{"formula": "a C dangling bond (backed by three Si, a C adatom over a second-layer C) with added H near the interface of SiO2 on the polar faces of 4H-SiC", "case": "0.4 Å into the amorphous SiO2 from interface 1, the Si face, (0001), of 4H-SiC against SiO2", "xc": "DFT-r2SCAN", "remark": "one site in one model; one charge is only metastable; a lower structure may be missing; the same calculation in HSE06 missed its lab check", "E_t − E_v (+1/0), 4H-SiC [eV]": -0.37}